compound & symmetry & case & method & result \\
\hline
D019 NbCo3 & - & (0001) face, d_slab = 8.3 Å & SevenNet-0 (machine-learned potential) & γ_surf 1.68 J/m² \\
FeCo3 & #221 & (111) face, d_slab = 4.0 Å & DFT (PBEsol) & net magnetization 1.89 μB/atom \\